Computed values

- K2Zn6O7 [P42/mnm], (110) surface: DFT-r2SCAN E_surf 0.8 J/m^2